First-principles data

1. Gd-Zn compound Gd2Zn17 (R-3m): r²SCAN enthalpy of formation -0.28 eV/atom
2. VTcCl5F (P1): r2SCAN+U enthalpy of formation -1.47 eV/atom
3. MgFeS2 (P4/mmm): r²SCAN enthalpy of formation -1.01 eV/atom
4. Mn2CrSbO6 (R3): GGA-PBE enthalpy of formation -1.51 eV/atom
5. cobalt palladium chloride (CoPd2Cl6) (C2/m): r2SCAN+U enthalpy of formation -0.74 eV/atom
6. Y3Mg2N4Cl (P3m1): r²SCAN enthalpy of formation -1.71 eV/atom
7. Ra2BaTeO6 (Fm-3m): HSE enthalpy of formation -2.22 eV/atom
8. sodium titanium oxide (Na2TiO3) (C2/c): r²SCAN enthalpy of formation -2.55 eV/atom; vs lab value: Na2TiO3 (phase not stated): formation enthalpy = -1551.6 kJ/mol (298.15 K)
9. lutetium yttrium sulfide (LuYS3) (Pnma): r²SCAN enthalpy of formation -2.34 eV/atom
10. iron(II) oxide (FeO) (P2/m): r2SCAN+U enthalpy of formation -1.26 eV/atom; vs lab value: FeO (Fm-3m): formation enthalpy = -1.409 eV/atom (298 K)
11. Ba2NbSbO6 (R3): r²SCAN enthalpy of formation -2.68 eV/atom
12. titanium rhodium carbide (Ti3RhC2) (P6_3/mmc): r²SCAN enthalpy of formation -0.90 eV/atom